When trigonal CsTiO6Br [P312] is calculated with DFT-PBEsol, the electron effective mass m* is 0.71 mₑ.
We ran PET-MAD-S 1.6 (machine-learned potential) on trigonal HfTaGaC [P-3m1] (-1% biaxial strain in the (11-20) plane) (remark: without LO-TO splitting) and found that its highest Γ-point phonon frequency is 614 cm-1.